Computed values

Q: What does r2SCAN shifted to the HSE06 gap give for Li₃YPu₂S₆ (space group C2/m, #12)?
A: The long-wavelength refractive index is 2.33, the optical permittivity ε_opt is 5.43, the n(589 nm) is 2.48, the birefringence in the long-wavelength limit is 0.207, the birefringence Δn at 589 nm is 0.302 and the direct absorption onset at α = 1 μm⁻¹ is 2.49 eV.

Q: What does r2SCAN+U+rVV10 shifted to the HSE06 gap give for KFe2Cl6 (space group P-1)?
A: The long-wavelength refractive index is 1.86, the optical permittivity ε_opt is 3.47, the n(589 nm) is 1.98, the birefringence in the long-wavelength limit is 0.063, the birefringence Δn at 589 nm is 0.208 and the direct absorption onset at α = 1 μm⁻¹ is 1.90 eV.

Task: estimate the r2SCAN+rVV10 shifted to the HSE06 gap result for Li2AgBr3 (space group Imm2).
Answer: long-wavelength refractive index 1.77, optical permittivity ε_opt 3.13, n(589 nm) 1.80, birefringence in the long-wavelength limit 0.011, birefringence Δn at 589 nm 0.012 and reciprocal dispersive power 32

Q: What does r2SCAN shifted to the HSE06 gap give for Ba₇Ti(BO₃)₆ (space group R3̄, #148)?
A: The long-wavelength refractive index is 1.78, the optical permittivity ε_opt is 3.16, the n(589 nm) is 1.81, the birefringence in the long-wavelength limit is 0.015, the birefringence Δn at 589 nm is 0.019 and the reciprocal dispersive power is 38.

Q: What does r2SCAN+rVV10 shifted to the HSE06 gap give for RbZnSbBr₆ (space group P312, #149)?
A: The long-wavelength refractive index is 2.03, the optical permittivity ε_opt is 4.10, the n(589 nm) is 2.13, the birefringence in the long-wavelength limit is 0.066, the birefringence Δn at 589 nm is 0.082 and the reciprocal dispersive power is 13.

Task: estimate the r2SCAN shifted to the HSE06 gap result for calcium magnesium pyrophosphate (CaMgP₂O₇) (space group P1̄, #2).
Answer: long-wavelength refractive index 1.63, optical permittivity ε_opt 2.65, n(589 nm) 1.64, birefringence in the long-wavelength limit 0.021, birefringence Δn at 589 nm 0.022 and reciprocal dispersive power 82

Q: What does r2SCAN+U shifted to the HSE06 gap give for AgCrF₆ (space group P1̄, #2)?
A: The long-wavelength refractive index is 1.92, the optical permittivity ε_opt is 3.69, the n(589 nm) is 2.12, the birefringence in the long-wavelength limit is 0.201, the birefringence Δn at 589 nm is 0.283 and the direct absorption onset at α = 1 μm⁻¹ is 2.57 eV.

Task: estimate the r2SCAN+U shifted to the HSE06 gap result for Zn₂MnWO₆ (space group P2₁/c, #14).
Answer: long-wavelength refractive index 2.30, optical permittivity ε_opt 5.30, n(589 nm) 2.44, birefringence in the long-wavelength limit 0.131, birefringence Δn at 589 nm 0.175 and direct absorption onset at α = 1 μm⁻¹ 2.70 eV

Q: What does r2SCAN+rVV10 shifted to the HSE06 gap give for Tl3YNp2Te6 (space group C2/m)?
A: The long-wavelength refractive index is 2.92, the optical permittivity ε_opt is 8.55, the n(589 nm) is 3.75, the birefringence in the long-wavelength limit is 0.109, the birefringence Δn at 589 nm is 1.127 and the direct absorption onset at α = 1 μm⁻¹ is 2.04 eV.

Task: estimate the r2SCAN+rVV10 shifted to the HSE06 gap result for C₁₀H₁₀N₂ (space group P2₁, #4).
Answer: long-wavelength refractive index 1.83, optical permittivity ε_opt 3.36, n(589 nm) 1.92, birefringence in the long-wavelength limit 0.521, birefringence Δn at 589 nm 0.655 and reciprocal dispersive power 12

Task: estimate the r2SCAN+rVV10 shifted to the HSE06 gap result for C₁₃H₉ClN₂O₂S (space group P1̄, #2).
Answer: long-wavelength refractive index 1.88, optical permittivity ε_opt 3.52, n(589 nm) 1.96, birefringence in the long-wavelength limit 0.537, birefringence Δn at 589 nm 0.659 and reciprocal dispersive power 13

Task: estimate the r2SCAN+rVV10 shifted to the HSE06 gap result for KIn₂GaBr₄ (space group P2/m, #10).
Answer: long-wavelength refractive index 2.22, optical permittivity ε_opt 4.91, n(589 nm) 2.45, birefringence in the long-wavelength limit 0.018, birefringence Δn at 589 nm 0.057 and direct absorption onset at α = 1 μm⁻¹ 2.21 eV